{"formula": "a-In–Ga–Zn–O with cation ratio In:Ga:Zn = 2:1:2", "case": "Zn atom (bonded to 5 O at 1.97 to 2.20 Å), defect-free, quenched sample 1", "xc": "LAK on r²SCAN geometries", "remark": "such values missed their lab check; a learned potential made the glass; the sign means little, as η is near 1", "quadrupole coupling C_Q of ⁶⁷Zn [MHz]": 23.4}
{"formula": "a-In–Ga–Zn–O with cation ratio In:Ga:Zn = 1:3:2", "case": "Zn atom (bonded to 4 O; 2.81 Å from the defect) at interstitial H (charge -1; as a hydroxyl; nearest metals Ga at 2.3 Å, Zn at 2.5 Å, Ga at 2.8 Å, Zn at 2.8 Å and Ga at 2.9 Å)", "xc": "LAK on r²SCAN geometries", "remark": "such values missed their lab check; a learned potential made the glass; metals trap two of the electrons, and in HSE06 such forms are almost never as stable as charge +1; the sign means little, as η is near 1", "quadrupole coupling C_Q of ⁶⁷Zn [MHz]": -26.5}